Simulation summary

V3O4 (I4132, no. 214) | DFT-r2SCAN | formation energy -2.50 eV/atom
MgZnAs2 (Pca21) | r2SCAN+rVV10 | formation energy -0.38 eV/atom
fergusonite YNbO4 (C2/c) | DFT-r2SCAN | formation energy -3.46 eV/atom
ZrAlGe2 (P4/mmm) | DFT-r2SCAN | formation energy -0.25 eV/atom
Sc4N3 (I4/mmm, no. 139) | DFT-r2SCAN | formation energy -1.83 eV/atom
Ba7Pt2Bi2 (Imm2, no. 44) | r2SCAN+rVV10 | formation energy -0.76 eV/atom
Sc2ZrN2Se (P-3m1, no. 164) | DFT-r2SCAN | formation energy -1.92 eV/atom
BaRe3N6 (P-62m, no. 189) | DFT-r2SCAN | formation energy -0.45 eV/atom
Ru2HfGe (Fm-3m, no. 225) | r2SCAN+rVV10 | formation energy -0.71 eV/atom
Li4Ag2Te3 (P-3m1, no. 164) | r2SCAN+D4 | formation energy -0.80 eV/atom
Ca3La7Ce3N13 (Cm) | DFT-r2SCAN | formation energy -1.50 eV/atom
MgBe2S3 (R3m) | r2SCAN+rVV10 | formation energy -1.25 eV/atom
Cs2ReN3 (Cc, no. 9) | DFT-r2SCAN | formation energy -0.44 eV/atom
CaTaSbO6 (P2/c) | DFT-HSE06 | formation energy -2.49 eV/atom
InSn3Sb (Imm2, no. 44) | r2SCAN+rVV10 | formation energy -0.06 eV/atom
Mg6Nb2Zn (P4/nmm, no. 129) | r2SCAN+rVV10 | formation energy 0.01 eV/atom
Ba2Te7O16 (P1, no. 1) | DFT-HSE06 | formation energy -1.26 eV/atom
Sb2Te3 (C2/m, no. 12) | rev-vdW-DF2 | formation energy -0.07 eV/atom [measured: Sb2Te3 (rhombohedral, R-3m): formation enthalpy = -56.5 kJ/mol (298 K)]
Ga3Al5O12 (Cm) | DFT-HSE06 | formation energy -2.70 eV/atom
GeB3 (Imma, no. 74) | DFT-r2SCAN | formation energy -0.01 eV/atom
BaSrZnTe3 (Pnma) | DFT-r2SCAN | formation energy -1.54 eV/atom
Sc4GeS3 (P4/mmm) | DFT-r2SCAN | formation energy -1.83 eV/atom
Ag3CdIn4 (I4/mmm, no. 139) | r2SCAN+rVV10 | formation energy 0.03 eV/atom
CaSnBi2 (I-42d) | r2SCAN+rVV10 | formation energy -0.23 eV/atom